{"formula": "third transition state in the aqueous cleavage of the W-O bond of WO2(OH)-OWO2OH (a cluster model of WO3) by Cl⁻", "case": "3 further explicit waters, etchant at 1 mol/L, a path on which the metal first binds the new group; at this point: W-O breaks", "xc": "B3LYP-D4/C-PCM", "length of the W–O bond to the leaving group [Å]": 3.210, "magnitude of the unstable-mode frequency [cm^-1]": 94}
{"formula": "gaseous WO(NH2)⁺", "case": "triplet, cation of: amidooxotungsten", "xc": "ωB97X-D3(BJ)", "remark": "a ground state's spin is unsure", "d(W–O) [Å]": 1.654, "d(W–N) [Å]": 1.889, "θ(N–W–O) [deg]": 110}
{"formula": "WO2(OH)–OWO2OH in aqueous solution", "case": "before any attack on the bond shown by the dash", "xc": "B3LYP-D4/C-PCM", "length of the W–O bond to the leaving group [Å]": 1.892}
{"formula": "the gas-phase reaction WF6 + Si(OCH3)(OSiH3)3 → W(CH3O)F5 + SiF(OSiH3)3", "case": "second reactant: a molecular model of a methoxy group; surface modeled: silica", "xc": "ωB97X-D3(BJ)", "length of the new tungsten–oxygen bond in the first reaction product [Å]": 1.81, "first-product Mayer bond order for the newly created W–O bond": 1.31, "charge on W in the first product from Hirshfeld population analysis [e]": 0.94, "newly formed Si–F bond distance in product 2 [Å]": 1.58, "Si–F Mayer bond order in the second product (new bond)": 1.22, "Si Hirshfeld charge (reaction site, product 2) [e]": 0.63}